Simulation summary

| Compound | Space group | System | Theory | Computed electronic band gap [eV] |
|---|---|---|---|---|
| BaBO₃ | No. 1 | - | HSE06 hybrid DFT | 5.4 |
| AlNiPdHf | No. 186 | - | HSE12s | 0.0 |
| Al₂CuAg | No. 119 | - | GAM | 0.0 |
| PtTl₂Cl₆ | No. 225 | - | GW (G0W0@r2SCAN) | 3.6 |
| NaH₂N | No. 113 | -0.5% biaxial strain in the (001) plane | PBEsol+D3(BJ) | 2.8 |
| Rb2NaAsBr2Cl4 | I4/mmm | on the lattice of Cs2NaAsBr2Cl4 | DD-r2SCANH | 4.9 |
| P4O2S2TeSe | Cm | - | DD-r2SCANH | 1.3 |
| SrBa₄Te₅ | No. 166 | - | r2SCAN meta-GGA | 2.0 |